Na2MnF5 (P21/c) by HSE06 => highest Mn on-site moment magnitude within atom-centered spheres 3.29 μ_B
Rb2BaOsO4 (I-4, tetragonal) by HSE06 => highest Os on-site moment magnitude within atom-centered spheres 0.84 μ_B, highest O on-site moment magnitude within atom-centered spheres 0.14 μ_B
Mn3O4F2 (P-1, triclinic) by HSE06 => highest Mn on-site moment magnitude within atom-centered spheres 3.43 μ_B
Bi4Cu3V2O14 (P-1, triclinic) by HSE06 => highest Cu on-site moment magnitude within atom-centered spheres 0.73 μ_B, highest O on-site moment magnitude within atom-centered spheres 0.13 μ_B
LaCrF6 (R-3m, rhombohedral) by HSE06 => highest Cr on-site moment magnitude within atom-centered spheres 2.41 μ_B
HgMoCl5 (P-1, triclinic) by HSE06 => highest Mo on-site moment magnitude within atom-centered spheres 2.00 μ_B
Ba2MnO4 (Pnma, orthorhombic) by HSE06 => highest Mn on-site moment magnitude within atom-centered spheres 2.31 μ_B
W2O2(PO4)(P2O7) (P2_1/c, monoclinic) by HSE06 => highest W on-site moment magnitude within atom-centered spheres 0.32 μ_B
Na2CoGeO4 (Pmn21) by HSE06 => highest Co on-site moment magnitude within atom-centered spheres 2.51 μ_B [observed: Na2CoGeO4 (phase not stated): ordered moment 3 μB (for Co, 1.2 K)]
La4Ni3O10 (Cmce) by HSE06 => highest Ni on-site moment magnitude within atom-centered spheres 1.44 μ_B
dwornikite (NiSO4·H2O) by HSE06 => highest Ni on-site moment magnitude within atom-centered spheres 1.75 μ_B
YbTe3O8 (P-1) by HSE06 => highest Yb on-site moment magnitude within atom-centered spheres 0.84 μ_B
ordered MnBr1.5Cl0.5 (C2/m, monoclinic) by HSE06 => highest Mn on-site moment magnitude within atom-centered spheres 4.51 μ_B
Tl3CaMn2Cl9 (P-3m1, trigonal) by HSE06 => highest Mn on-site moment magnitude within atom-centered spheres 4.44 μ_B
BiCrWO6 (P4_2nm, tetragonal) by HSE06 => highest Cr on-site moment magnitude within atom-centered spheres 2.46 μ_B
manganese triiodide (C2/m, monoclinic) by HSE06 => highest Mn on-site moment magnitude within atom-centered spheres 4.39 μ_B, highest I on-site moment magnitude within atom-centered spheres 0.14 μ_B
NH4Fe(HCO2)Cl2 (C2/c, monoclinic) by HSE06 => highest Fe on-site moment magnitude within atom-centered spheres 3.44 μ_B
Rb4Zr6BCl18 (C2/m) by HSE06 => highest Zr on-site moment magnitude within atom-centered spheres 0.10 μ_B
ZrTaVO6 (P4_2nm, tetragonal) by HSE06 => highest V on-site moment magnitude within atom-centered spheres 1.56 μ_B
Na2NiGaF7 (Imma, orthorhombic) by HSE06 => highest Ni on-site moment magnitude within atom-centered spheres 1.75 μ_B
YCrI6 (C2, monoclinic) by HSE06 => highest Cr on-site moment magnitude within atom-centered spheres 3.20 μ_B
LiSeBr4 (P-1, triclinic) by HSE06 => highest Se on-site moment magnitude within atom-centered spheres 0.33 μ_B
Ba2VOF6 (Cc, monoclinic) by HSE06 => highest V on-site moment magnitude within atom-centered spheres 0.74 μ_B
Ga2V2O7 (C2/c, monoclinic) by HSE06 => highest V on-site moment magnitude within atom-centered spheres 0.75 μ_B